AgCuZnSnSe4 (I-4), gap: HSE06, wavelength: 2000, height: 310 by r2SCAN with the gap of HSE06, with independent particles -> highest principal refractive index at 2000 nm 3.05